| compound | case | method | remark | result |
|---|---|---|---|---|
| interstitial H in amorphous Ga-Zn oxide (Ga:Zn = 1:5) | 150-atom sample no. 7 | r2SCAN + transition-state theory | a learned potential made the glass; not checked against measurements | proton/deuteron diffusivity ratio (100 °C) 3.0 |
| H_i in a-In-Ga-O (In:Ga = 1:1) | 180-atom sample no. 7 | r2SCAN + transition-state theory | a learned potential made the glass; not checked against measurements | proton/deuteron diffusivity ratio (100 °C) 1.7; proton/deuteron diffusivity ratio (200 °C) 1.7 |